[r²SCAN] GaBa₄Ge₇ (P-6m2, no. 187) (remark: doubtful: the cell and its end members may not have kept one structure): mixing energy relative to BaGa₂ and BaGe₂ in the P6/mmm structure = -14.34 meV atom⁻¹